With r2SCAN + T-matrix and Boltzmann transport, we obtain for substitutional sodium on the zinc site (Na_Zn) in ZnInGaO4 (zinc indium gallium oxide) (R3m, rhombohedral) (ordered host, 1×10²⁰ defects per cm³ in charge state -1, excluding free-carrier scattering) (remark: this method missed its lab check on dopants that give free carriers; the change in the bonds probably reaches beyond the atoms calculated; the real, disordered material conducts heat much less well) a mean phonon-defect scattering rate from the mass change alone (1.5 THz) of 0.21 ns⁻¹.